When C18H5F5 (P-1) is calculated with r2SCAN+rVV10 shifted to the HSE06 gap, the Abbe number is 3.5. We ran r2SCAN with spin–orbit coupling on p-type carriers in ordered GeSe0.25S0.75 (P-1) (remark: The undoped crystal's own electrons and holes change the coefficient by 10 μV/K or more up to 10¹⁸ per cm³ at 900 K, and the second set's often at heavier doping and lower temperature too. Those values hang on the gap, and on giving electrons and holes the same relaxation time. r2SCAN usually makes a gap too narrow. HSE06 gives these bands a gap of 1.60 eV) and found that its peak τ-scaled power factor σS²/τ at 900 K is 52 ×10¹⁰ W/(m K² s). When Cl_{O} in Ca2Ta2O7 (calcium pyrotantalate) (C2/m) (site 8j at 0.23 0.16 0.21, in the growth that favours it most) is calculated with r2SCAN with HSE06 band edges, the midgap formation energy is 0.53 eV. When HgP2 (R3m) is calculated with r2SCAN+rVV10, the electric field gradient Vzz at Hg is 9.04 ×10²¹ V/m², the η of the EFG at Hg is 0.00, the magnitude of the Hg quadrupole coupling constant is 84.6 MHz and the highest Hg NQR frequency is 42.3 MHz. When n-type carriers in Sr4MgSi2N6 (Fddd) is calculated with HSE06 with spin–orbit coupling, the peak τ-scaled power factor σS²/τ at room temperature is 5.2 ×10¹⁰ W/(m K² s). When Y2IrCuC (P4/mmm) is calculated with r²SCAN, the electric field gradient Vzz at Ir is -66.7 ×10²¹ V/m², the η of the EFG at Ir is 0.00, the magnitude of the Ir quadrupole coupling constant is 1315 MHz and the highest Ir NQR frequency is 658 MHz. When CaAu2(SO4)4 (C2/m) is calculated with r²SCAN, the root-mean-square displacement of sulfur atoms along a at 298 K is 0.111 angstrom, the RMS atomic displacement (S, b axis, 298 K) is 0.089 angstrom, the u_rms of S along c at 298 K is 0.109 angstrom, the root-mean-square displacement of oxygen atoms along a at 298 K is 0.126 angstrom, the RMS atomic displacement (O, b axis, 298 K) is 0.114 angstrom and the u_rms of O along c at 298 K is 0.129 angstrom. When MoCoP (Pnma) is calculated with r2SCAN with spin–orbit coupling, the orbital magnetic moment of molybdenum with spins along the b axis is 0.008 μB, the orbital magnetic moment of cobalt with spins along the b axis is 0.010 μB, the m_orb(Mo) for M ∥ c is 0.002 μB and the m_orb(Co) for M ∥ c is 0.016 μB.